compound & case & theory & remark & result \\
\hline
oxygen vacancy in amorphous In–Zn–O (In:Zn = 5:1) & mean over 3 sites with 1 In + 2 Zn around the O site & DFT-HSE06 & a learned potential made the glass; not checked against measurements & lowest single-hop vacancy migration barrier, charge +2 0.47 eV \\
interstitial H in amorphous In-Ga-Zn oxide (In:Ga:Zn = 2:1:2) & mean over 3 sites with 2 In around the site & DFT-HSE06 & a learned potential made the glass; not checked against measurements; in r2SCAN it would probably ionise first at some sites & lowest Em for one H jump from metal to metal, charge -1 0.85 eV \\
oxygen vacancy in amorphous In–Sn–O (In:Sn = 5:1) & mean over sites & HISS & a learned potential made the glass; not checked against measurements & lowest single-hop vacancy migration barrier, charge +2 0.76 eV \\